DFT results

crystal  symmetry  system  method  remark  result
Al6P4SbAs  Cm  (010) surface, 11.9 Å film  PET-MAD-S 1.6 (machine-learned potential)  -  surface energy 1.0 J/m²
ZrSeS2  Pm  -  PET-OMAD-S+D3(BJ) (machine-learned potential)  -  lowest optical phonon at the zone centre (negative if imaginary) 63.87 cm⁻¹
Li$_2$SiGeTa$_2$O$_{10}$  C2  -  SevenNet-l3i5 (machine-learned potential)  -  highest zone-centre vibration of the computed cell 963.6 cm⁻¹; energy of mixing from LiGeTaO5 and LiSiTaO5 in the C2/c structure 2.782 meV/atom
Be$_2$Li  Fd-3m  neutral Va$_\text{Li}$, beryllium-rich, 48 atoms/cell  PBE  -  formation energy 2.2 eV
TaMo$_2$N$_3$  Pmm2  neutral Va$_\text{N}$ (site 3 of 4), supercell size: 24 atoms  PBE  -  mean outward shift of the defect site's first shell of neighbours -0.017 Å; largest shift of a host atom 0.090 Å
In$_2$PAs  Pmn2$_1$  (100) slab, 6.4 Å thick  PBEsol  doubtful: it includes the strain energy of another functional's geometry  surface energy 0.6 J/m²
ReRu  R-3m  (11-20) surface, 5.4 Å film  PBEsol  -  density of states within about 0.2 eV of the Fermi level 0.860 states/eV per atom
CoNiAl$_2$  P4/mmm  (110) slab, 8.0 Å thick  RPBE  -  density of states within about 0.2 eV of the Fermi level 0.631 states/eV per atom
WC-type NbN  -  neutral N$_\text{i}$, supercell size: 36 atoms  LDA  -  largest shift of a host atom 0.676 Å
AlB3N4  P3m1  (11-20) surface, 4.1 Å film  PET-OMAD-S (machine-learned potential)  -  surface energy 1.6 J/m²
Li3In  Fm-3m  (110) surface, 7.0 Å film  r²SCAN  doubtful: it includes the strain energy of another functional's geometry  surface energy 0.7 J/m²
Ge$_3$Si$_3$N$_8$  C2  neutral Va$_\text{Ge}$ (site 1 of 2), supercell size: 28 atoms  PBEsol  -  largest spin moment on one atom 0.247 μB